First-principles data

Q: What does rev-vdW-DF2 on r²SCAN+rVV10 geometries give for the reaction Ga-O + H2O → Ga-OH + H-O of one molecule with one Ga-O bond in amorphous InGaZnO4 (at one 1.91 Å bond picked for a low transition state, with the attacked Ga bonded to 5 O, and the leaving O to 2 Ga and 1 In at angles of 104° and 105° to the bond) (remark: not checked against measurements; a learned potential made the glass; other bonds change too; the search is unsure in glasses with a metal)?
A: The energy of the pre-reaction complex relative to the gas-phase molecule and the bare glass is -0.99 eV.

Task: estimate the rev-vdW-DF2 on r²SCAN+rVV10 geometries result for the reaction As-Se + HF → As-F + H-Se of one molecule with one As-Se bond in glassy As2Se3 (single reaction site picked for a low TS: breaking bond 2.49 Å, first shell of attacked As 3 Se, first shell of leaving Se 2 As, angle at leaving atom 90°) (remark: not checked against measurements; a learned potential made the glass).
Answer: energy of the pre-reaction complex relative to the gas-phase molecule and the bare glass -0.24 eV